Computed values

crystal, space group, system, method, bulk modulus K [GPa], observed
Co2AgCu2, R-3m, -, EAM (force field), 129, -
tetragonal Hf1 O2 Pb1 S1, "P4/mmm, No. 123", at 3 GPa, GGA-PBE, 131, -
rhombohedral Ag1 Cl2 Na1, "R3̄m, No. 166", -, PET-OMat-S (machine-learned potential), 32, -
Al3P2As, Imm2, -, PET-OMAD-S+D3(BJ) (machine-learned potential), 82, -
rhombohedral As1 Cl1 Hg2, "R3m, No. 160", -, SevenNet-0 (machine-learned potential), 27, -
fcc nickel, -, -, GGA-PBE, 196, bulk modulus = 177.3 GPa (fcc)
rhombohedral ordered Sn₀.₇₅Si₀.₂₅O₂, "R3̄, No. 148", -, rigid-ion Morse (force field), 248, -
rhombohedral Fe3 O6 Te1, "R3, No. 146", -, MACE-MPA-0 (machine-learned potential), 86, -